Computed values

## reaction Mo(CH2CHCH2)Cp(CO)2* → MoCp(CO)2* + CH2CHCH2* on Mo(321) precovered with 1.8 CH2CHCH2 per nm², lateral cell area: 1.67 nm²
harmonic transition-state theory on r2SCAN+rVV10//rev-vdW-DF2 results
remark: the same calculation in rev-vdW-DF2 missed its lab check on clean surfaces' barriers; the barrier may be far too high, as the path may not begin at the reactant's lowest pose; the layer rearranges into a higher form than its reference, and a lower one may exist; the search may have missed a lower arrangement of the layer; the saddle is mainly another motion than the bond's breaking; may be too fast, as any rise to the separated fragments isn't counted
log10 of the reactive sticking coefficient at 300 °C, neglecting site blocking by the layer: 0.0

## reaction Ir(EtCp)(cod)* → Ir(EtCp)* + cod* on Ir(211) precovered with 7.7 NH per nm², 1.82 nm² cell, cod: 1,5-cyclooctadiene
harmonic transition-state theory on r2SCAN+rVV10//rev-vdW-DF2 results
remark: the same calculation in rev-vdW-DF2 missed its lab check on clean surfaces' barriers; the path may rise further; only an estimate, as no saddle converged; may be too fast, as any rise to the separated fragments isn't counted
log10 of the reactive sticking coefficient at 300 °C, neglecting site blocking by the layer: -15.1

## HCOOH* → COOH* + H* step on the (0001) facet of Ru precovered with 1.3 hfac per nm², 1.59 nm² cell, hfac: hexafluoroacetylacetonate
harmonic transition-state theory on r2SCAN+rVV10//rev-vdW-DF2 results
remark: the same calculation in rev-vdW-DF2 missed its lab check on clean surfaces' barriers; any barrier to entering the layer is left out
log10 of the reactive sticking coefficient at 300 °C, neglecting site blocking by the layer: 0.0

## elementary step H2O* → OH* + H* on CH2CHCH2-covered Rh(211) with 2.8 preadsorbed CH2CHCH2 per nm², lateral cell area: 1.07 nm²
harmonic transition-state theory on r2SCAN+rVV10//rev-vdW-DF2 results
remark: the same calculation in rev-vdW-DF2 missed its lab check on clean surfaces' barriers; any barrier to entering the layer is left out; the slab's lower magnetic state isn't used
log10 of the reactive sticking coefficient at 300 °C, neglecting site blocking by the layer: -3.1